DFT results

According to r²SCAN, hexagonal intermetallic LaAuSn (P6_3mc) has a wavelength (dip in reflectance) of 510 nm and a reflectance (dip in reflectance) of 47 %.

At the r²SCAN level, kesterite-type CoCu2Se4Sn shows a magnetic moment of 0.00 μB/atom.